First-principles data

1. hexagonal barium monoxide (P63/mmc): DFT-r2SCAN bulk modulus K 61 GPa; vs lab value: BaO (rock salt, Fm-3m): bulk modulus = 72 GPa (280 K, adiabatic, Hill average of single-crystal constants, ultrasonic pulse)